First-principles data

compound; symmetry; case; functional; remark; κ_L reduction at room temperature [%]; 1/κ_defective − 1/κ_pristine at room temperature [m K/kW]
4H-silicon carbide; P63mc; Ti-on-Si substitution, 4H phase, k-type Si position, uncharged, defect conc. 1E20/cm3, directional avg.; PBEsol (partly with r2SCAN force constants) + T-matrix and Boltzmann transport; "the same calculation in r2SCAN missed its lab check; from a small supercell, whose images affect the defect strongly"; 47; 2.1